r²SCAN+rVV10 gives a Sn atom (bonded to 4 N, and to N of the surface) of intact adsorbed Sn(NMe2)4 on clean c-TaN(100) with a distorted structure (0.65 nm⁻² coverage) (remark: the thin slab distorts; the surface is metastable, as it has a lower form; at best metastable, as a reacted form is lower) a shortest bond length Sn-N of 2.07 Å, a longest bond length Sn-N of 2.21 Å, a bond length Sn-N (to the surface) of 2.27 Å and a height above the adsorbate-free surface's top heavy atom of 2.5 Å.